TASK on r2SCAN+rVV10 geometries gives 2H-MoS2 (P63/mmc) with Te on 6.25% of the S sites (2.3×10²¹ cm⁻³) (bulk layered crystal, periodic array of neutral dopants, at the undoped r2SCAN+rVV10 lattice, no spin-orbit coupling) (remark: not checked against measurements) a ΔE_V on doping (host-core aligned) of 0.071 eV, a Bloch spectral weight of the VB edge of 95 %, a projection of the VBM state onto Te of 1.1 %, a shift of the conduction band minimum on doping, referenced to the host atomic cores of -0.059 eV, a CBM spectral weight of 95 % and a Te-projected weight of the conduction-band edge of 4.2 %.
r2SCAN+rVV10 predicts that the In_5 cluster on α-cristobalite SiO2(101) (2.4 OSiMe3/nm², 2.4 OH/nm²) (most stable flat-lying geometry) (remark: the flat form may be barely stable, or a saddle) has a shortest In-In bond length in the cluster of 2.80 Å, a d_min(H_surf) of 2.98 Å, a cluster net charge from Bader analysis of 0.12 e, a sum of the Hirshfeld spin moments of the cluster atoms of 1.0 μB and an adhesion energy from a single-point free-cluster reference at the supported geometry (positive if bound) of 0.46 eV.
harmonic transition-state theory on r2SCAN+rVV10//rev-vdW-DF2 predicts that the reaction H2O2* → 2 OH* on Ir(111) precovered with 1.9 (MeCp) per nm² (1.61 nm² cell) (remark: the same calculation in rev-vdW-DF2 missed its lab check on clean surfaces' barriers; any barrier to entering the layer is left out; no saddle was found on the path) has a log10 γ (reaction probability per gas-phase collision with the surface, no blocking by the layer, 300 °C) of 0.0.
ωB97M-V/SMD//B3LYP-D4 predicts that intermediate 1 for H3PO4-assisted Si-N hydrolysis of Si(OH)3-NHSi(NH2)3 (Si3N4 cluster model) in water (3 further explicit waters, etchant at 1 mol/L, associative path; at this point: adduct) has a Si(central)–N(leaving) Wiberg index of 0.71, an IAO partial charge of the central Si of 1.83 e and an IAO partial charge of the leaving nitrogen atom of -1.19 e.
r2SCAN on HSE06 geometries gives a Tc substitutional on Hf in monoclinic HfO$_2$ (charge -1, spin 1, about C1 symmetry, nucleus: Hf with 7 O at 2.04 to 2.24 Å, 3.33 Å from the atom with the most spin) a Voronoi atomic spin population ρ of 0.004 electrons.
PBEsol ΔSCF on r2SCAN+rVV10 geometries gives a Cl atom (bonded to Ti of the surface) of reacted WCl5 (split into Cl4W (on Si and Ti) and Cl (on Ti)) on pristine C54 TiSi2(001) (adsorption density 0.64 nm⁻²) (remark: not checked against measurements; the thin slab distorts; the surface is metastable, as it has a lower form; other products may be lower) a ΔBE(Cl 2p3/2) vs. Cl bonded to H in HCl(g) (adsorbate-free surface work function Φ added) of -5.41 eV.
rev-vdW-DF2 gives AlCl3(ads) → AlCl2(ads) + Cl(ads) on the Co(0001) surface (remark: it probably has a faster way to split; an earlier saddle may be higher; a reactant or product has no intact minimum) an Al-Cl bond length in the transition state (breaking bond) of 3.60 Å, a ν_imag of the transition state (magnitude, slab frozen) of 86 1/cm and a q_ads(TS), net Bader charge of -0.08 e.
r2SCAN+rVV10 predicts that a shorted capacitor of polar (Pca21) HfO2 (111) between Au(111) electrodes (6 cation planes thick, fcc Au strained to fit the film, abrupt single-domain model, polarization counted from cubic fluorite) (remark: not checked against measurements) has a bulk-averaged out-of-plane polar cation–anion offset Δz_bulk of 0.17 Å.
r2SCAN ΔSCF predicts that an In atom (with a share of the trapped electrons; neighbours O at 2.06, 2.15, 2.30 and 2.40 Å; H at 1.75 Å; nearest metal Ga at 3.24 Å; 1.75 Å from the defect) at an O vacancy with one H 2.7 Å away (charge -1; as H on metal; the missing O was bonded to 3 In; the metals nearest to the vacant site are Ga at 1.6 Å, In at 2.1 Å, In at 2.1 Å, In at 2.2 Å and In at 3.9 Å) in amorphous indium gallium zinc oxide with an atomic ratio of In:Ga:Zn = 10:1:1 (remark: not checked against measurements; a learned potential made the glass; it may ionize in a larger cell; metals trap two of the electrons, and in HSE06 such forms are almost never as stable as charge +1; without the cell's charged background, about 0.2 eV higher per unit of positive charge) has an In 3d core-level binding energy shift relative to the In average in the defect-free film of -0.03 eV.
PBE0-D3(BJ)//ωB97X-D3(BJ) gives an intermediate minimum on the potential energy surface for the gas-phase ligand exchange Rh(CH3)2Cl + Al(CH3)3 → Rh(CH3)3 + Al(CH3)2Cl (singlet spin state, old bonds retained alongside the new) (remark: not checked against measurements) an enthalpy change from the free reactants at 298 K of -182.2 kJ/mol.
PBEsol with a finer k-mesh on r2SCAN+rVV10 geometries predicts that a short-circuited RuO2(100)/Hf0.5Zr0.5O2(001)/RuO2(100) capacitor with a polar Pca2_1 film and O-terminated electrodes (8 cation planes thick, ordered alloy, rutile RuO2 strained to fit the film, abrupt single-domain model, polarization counted from cubic fluorite, with 1/2 O removed for each outermost cation at its top interface, polarized away from the top interface) (remark: not checked against measurements; an energy is sensitive to spin; the reference film became distorted at an interface; includes any change in the interface's reconstruction) has an uncorrected ΔE_red (stoichiometric → reduced interface, vs. O2 at 0 K) of 2.28 eV per O removed.
rev-vdW-DF2 with HSE06 band edges predicts that Li_Mo in 3R-molybdenum disulfide (R3m) (μ_i = μ_i(pure element) for every species) (remark: not checked against measurements) has a defect formation energy E^f for a mid-gap Fermi level of 4.01 eV and a defect charge state q (E_F at midgap) of -1 e.
harmonic transition-state theory on rev-vdW-DF2 gives the reaction Al(CH3)3* → Al(CH3)2* + CH3* on Al-terminated RuAl(100) precovered with 13.0 F per nm² (1.07 nm² cell) (remark: this method missed its lab check on clean surfaces' barriers; the surface itself rearranges; the layer rearranges into a higher form than its reference, and a lower one may exist; an earlier saddle may be higher) a log10 of the forward rate constant in s⁻¹ at 200 °C of 9.7, a log10 of the forward rate constant in s⁻¹ at 300 °C of 10.2, a log10 of the forward rate constant in s⁻¹ at 400 °C of 10.4 and a log10 of the reverse reaction rate per site in s⁻¹ at unit coverages and 300 °C of 3.5.
hybrid DFT (HSE06) gives Zn on Al's site next to a vacancy of O in alpha-Al2O3 (R-3c) (in its lowest form at each charge) (remark: not checked against measurements) a minimum principal component of the elastic dipole tensor, charge state +1, Fermi level at the valence band maximum (positive for expansion) of 3.8 eV, a middle of the three eigenvalues of the elastic dipole P, charge state q = +1, Fermi level pinned at the VBM, P > 0 for expansion of 9.5 eV and a P_1 in the +1 charge state for E_F = E_v (elastic dipole principal values ordered P_1 ≥ P_2 ≥ P_3, positive for dilatation of the crystal) of 14.5 eV.
LAK on r2SCAN geometries gives an In atom (neighbours O at 2.06, 2.07, 2.17, 2.18, 2.32 and 2.42 Å; nearest metal Zn at 2.97 Å; 7.2 Å from the defect) at an O vacancy holding one H (charge 0; as H on metal; the missing O was bonded to 2 Ga and 1 Zn; nearest metals Ga at 1.7 Å, Zn at 2.0 Å, Ga at 2.3 Å, Zn at 3.0 Å and Zn at 3.4 Å) in InGaZnO4 in a low-density amorphous state at 5.24 g/cm³ (remark: a learned potential made the glass; it may ionize in a larger cell; this form is never the stable one in HSE06) a s-projected atomic spin population (PAW sphere) of 0.002 electrons, a p component of the local spin magnetization in the PAW sphere of 0.001 electrons and a spin-up minus spin-down d occupation in the atom's PAW sphere of 0.000 electrons.
r2SCAN+rVV10 gives the reaction Si-H* + Al(acac)3 → Si-Al(acac)2* + Hacac (ligand exchange on a hydrogen-ended surface) on 2×1-reconstructed Si(100) surface with each dimer atom capped by a single hydrogen atom (A_cell = 1.18 nm²) (remark: not checked against measurements) an adsorption energy E_ads of the reactant (negative = exothermic) of -0.68 eV, a reaction energy after byproduct desorption, relative to the separated reactants of 1.36 eV and an E(adsorbed products before desorption) − E(separated reactants) of 1.55 eV.
r2SCAN+rVV10 predicts that one Ar atom in amorphous CaMgSi2O6 (at one cell's lowest site, centred 2.59 Å from the nearest atom of the undisturbed glass, closest contact Ar to O 2.83 Å, at rest) (remark: a learned potential made the glass) has an ω_harm of the guest (highest mode, fixed host) of 180 1/cm, a 2nd highest harmonic normal-mode frequency of the gas species with the glass network fixed of 120 1/cm and a 3rd highest harmonic vibrational wavenumber of the guest in the rigid glass of 100 1/cm.
r2SCAN on HSE06 geometries gives Cr_Zr in monoclinic zirconia (P21/c) (charge +1, spin 1/2, about C1 symmetry, nucleus: O with 1 Cr at 2.04 Å and 3 Zr at 2.19 to 2.34 Å, 2.04 Å from the atom with the most spin) a ¹⁷O quadrupolar coupling constant C_Q of -2.83 MHz and a Voronoi atomic spin population ρ of 0.003 electrons.
r2SCAN+rVV10 gives ferroelectric orthorhombic HfO2 (space group Pca21) with 6.25% of the anion sites occupied by S (zero stress, Hf32O60S4 supercell, single domain, axis 1 ∥ long axis, axis 3 ∥ P (fluorite reference)) (remark: not checked against measurements) a piezoelectric coefficient d33 of -3.9 pm/V, a piezoelectric coefficient d31 of -0.1 pm/V, a piezoelectric coefficient d32 of -3.8 pm/V, a piezoelectric coefficient d15 of -3.0 pm/V, a piezoelectric coefficient d24 of 8.0 pm/V and an effective piezoelectric coefficient d33,f of a clamped film along c of -5.35 pm/V.
r2SCAN+rVV10 on rescaled r2SCAN geometries gives F_i in tungsten disilicide (WSi2) (I4/mmm) (in 1 bar HF + 1 bar H2, provided no compound precipitates) (remark: not checked against measurements) a log10 of the fluorine solubility (atoms per host atom) at 100 °C of -80.1, a log10 of the fluorine solubility (atoms per host atom) at 400 °C of -46.3 and a log10 of the fluorine solubility (atoms per host atom) at 800 °C of -30.6.
DFT (r2SCAN) predicts that an O atom (bonded to 2 Ga and 1 Zn; 2.96 Å from the defect) at an O vacancy holding two H (charge 0; as two H on metals; the missing O was bonded to 2 Ga and 1 Zn; nearest metals Ga at 1.8 Å, Zn at 2.0 Å, Zn at 3.0 Å, Zn at 3.1 Å and Ga at 3.2 Å) in gallium zinc oxide (amorphous, 1 Ga per 1 Zn) (remark: not checked against measurements; a learned potential made the glass; includes a lasting rearrangement of the glass; with the core hole its sign may differ) has an O 1s binding energy shift without final-state effects, relative to the O average in the defect-free film of 0.08 eV and an initial-state oxygen 1s core-electron binding energy minus that of the same atom without the defect of -0.09 eV.
HSE06 ΔSCF gives an O atom (bonded to 2 Si at 1.59 to 1.66 Å with an angle of 132°; 3.4 Å from the defect's centre; 1.3 Å into the amorphous SiO2 from the interface) at a Ge dangling bond (backed by three Si) (charge -1; 0.4 Å into the Si0.75Ge0.25 from the interface) in a stack of SiO2 on relaxed Si0.75Ge0.25(001) (remark: atoms' shifts narrowly missed their lab check; one small model of the interface; the alloy is an ordered stand-in) an O 1s core-level shift relative to the same atom in the defect-free structure of -0.78 eV.
RPBE//rev-vdW-DF2 gives nitrogen adatom on Al-terminated Al3Ti(110) bearing 10.7 preadsorbed nitrogen atoms per square nanometre (slab cell with a surface area of 1.4 nm²) (remark: the same calculation in rev-vdW-DF2 missed its lab check on clean surfaces; the surface itself rearranges) a formation energy with NH3(g) and H2(g) as reference states of -0.82 eV and a coverage-induced change in adsorption energy from the clean surface (positive if weaker) of -0.79 eV.
r2SCAN+rVV10 gives the polar Pca2₁ phase of Hf0.5Zr0.5O2 with 6.25 cat.% Tm and compensating vacancies on 1.56% of O sites (fully relaxed, one Hf15Zr15Tm2O63 SQS, uniform switching through the tetragonal P4_2/nmc structure) (remark: not checked against measurements) an energy barrier for polarization reversal of 45.4 meV per formula unit, an energy difference between the reversed and initial states at fixed dopant positions of 13.2 meV per formula unit and a P_s = ΔP/2 along the c axis of 49.3 μC cm⁻².